First-principles data

ordered CdS$_{0.5}$Se$_{0.5}$ in Pmn2$_{1}$ was studied in WC, where its formation enthalpy equals -0.59 eV per atom.
Within DFT (PBE), ordered Ta$_{0.5}$Nb$_{0.5}$N (10$\bar{1}$0) in P$\bar{3}$m1 (10.1 Å thick film) is found to have a ⟨d$_{NN}$⟩ of 2.105 angstrom, a vertical distance between the film's topmost and bottommost nuclei of 8.574 angstrom and a separation of the closest pair of atoms of 1.983 angstrom.
Within PBE+D3(BJ), a two-dimensional structure of 6R-lead iodide in R$\bar{3}$m (layer count 1) is found to have an E$_{vac}$ − E$_{CBM}$ of 3.74 eV.
Within DFT (PBEsol), alpha2-trititanium aluminide (0001) (6.9 Å thick film) is found to have an electron work function of 4.26 eV.